Ba₃Ca₂As₄ (C2/m, #12) / r²SCAN / formation energy: -1.3 eV per atom